* host-network oxygen near the interface of a-InGa₃Zn₂O₈ covered by a-HfO₂, 2.0 Å into the amorphous HfO2 from interface 1, total charge +1, reaction: O-H → H on another O, sought towards the channel's middle: r²SCAN + transition-state theory with a kT/h prefactor (remark: one path at one site in one model; the reactants have a lower arrangement; not checked against measurements) log10 of the zero-point-corrected forward rate per second (at 125 °C) 9.6, log10 of the zero-point-corrected forward rate per second (at 400 °C) 11.2
* pristine Ru(0001), reaction C4H9S* → C4H9* + S* at a full inhibitor layer of butanethiol (bound by BuSH → C4H9S* + ½ H2; 5.7 per nm²), 1.57 nm² supercell: transition-state theory on optB88-vdW//r²SCAN+rVV10 (remark: r2SCAN+rVV10 missed its lab check on layers' densities and losses; the products may lie far above their lowest places) log10 of the reverse rate constant in s⁻¹ (250 °C) 8.6